Simulation summary

Crystal  Space group  System  Method  Result
SrAg4Ge2  Cmmm  -  r2SCAN  compression modulus 73 GPa
Y5Cu2Bi  I4/mcm  -  r2SCAN  net spin moment 0.00 μB/atom
CaCu4In  F-43m  -  r2SCAN  photon-energy span of the hyperbolic band 0.00 eV; chroma √(a*² + b*²) 2; perceptual lightness L* 84; a* (redness/greenness) 0.00; b* component in CIE L*a*b* color space 2; plasma energy (minimum over polarisation directions) 5.07 eV
ScGaS3  Cmc21  temperature: 300, mass of: Ga, mass: 114.8  Boltzmann equation in r²SCAN+rVV10, with Ga's mass set to 114.8  r2SCAN Boltzmann-transport lattice thermal conductivity κ_lat at 300 K, averaged over x, y and z, with the mass of one element artificially changed 7.39 W/m·K; r2SCAN Boltzmann-transport lattice thermal conductivity κ_l along the best-conducting direction at 300 K after mass substitution on one element 12.48 W/m·K; lattice thermal conductivity along the least conductive direction at 300 K (BTE, r2SCAN, one element's atomic mass modified) 1.54 W/m·K; κ_L,max/κ_L,min at 300 K (r²SCAN, BTE, mass of one element modified) 8.10; direction-averaged κ_L at 300 K without isotope scattering (r2SCAN phonon BTE, modified atomic mass for one element) 7.46 W/m·K; average phonon linewidth-to-frequency ratio at 300 K from the r2SCAN Boltzmann transport equation with the mass of one element modified 1.55 %
Hf2Zr2C3O  C2/m  -  r2SCAN  compression modulus 232 GPa
In4Sb3As  I-42m  -  r²SCAN+rVV10  cutoff MFP giving half of the total lattice thermal conductivity at 300 K by the BTE with the r2SCAN meta-GGA 295.2 nm; relative weight of four-phonon processes in the scattering of heat-conducting phonons at 300 K (r2SCAN Boltzmann transport) 19.0 %
cadmium tetraphosphide (CdP4)  P21/c  -  r²SCAN+rVV10  compression modulus 68 GPa
Fe5Ga3  Cmmm  -  revTPSS  maximum local moment m_max 2.23 μ_B; μ_0M_s 1.28 T; magnitude of the spin polarization at the Fermi level 42 %; E(lowest non-FM order) − E(FM) 58 meV per magnetic atom
ordered AgIn0.5Al0.5Se2  I-4  -  full matrix elements in PBEsol, on HSE06's bands  electron mobility μ_e (full matrix elements) 830 cm²/Vs
Zn2NiTa2O8  C2/c  -  r²SCANh  energy gap at the r²SCANh level 4.28 eV; difference between the direct and fundamental band gaps (r2SCANh) 0.17 eV
Sr2La2MgTi3O12  P1  -  r2SCAN  volume 12.1 A^3/atom
Sc3In5  Cmmm  -  r2SCAN  compression modulus 70 GPa
Ag2HgSnTeS3  P1  -  HSEsol  theoretical band-gap energy 0.90 eV
Li3CaGa2  Cmcm  -  PBEsol  E_form -0.30 eV/atom
MgHfN2  R-3m  -  r²SCAN+rVV10  E_form -1.73 eV/atom
Cr3BO6(011) surface  Pnma  -  r2SCAN  surface energy γ 1.74 J/m^2